Simulation summary

| compound | symmetry | system | functional | remark | isotropic hyperfine constant a$_{iso}$ of mercury-199 [MHz] | anisotropic ¹⁹⁹Hg hyperfine constant b (A∥ = a + 2b) [MHz] |
|---|---|---|---|---|---|---|
| α-Al$_2$O$_3$ | R$\bar{3}$c, #167 | Hg substitutional on Al, charge +2, spin 1/2, about C1 symmetry, nucleus: Hg with 6 O at 2.00 to 2.18 Å, part of the defect, 2.18 Å from the atom with the most spin | DD-PBE0 on HSE06 geometries | the isotropic part lacks core polarization | -1433 | 97.0 |
| cubic C | Fd$\bar{3}$m, #227 | substitutional Hg dopant, charge -1, spin 1/2, about C3v symmetry, nucleus: Hg with 4 C at 1.92 to 1.96 Å, part of the defect, 1.96 Å from the atom with the most spin | PBEsol on HSE06 geometries | a mean over unlike nuclei or directions; the isotropic part lacks core polarization | -81.7 | 318 |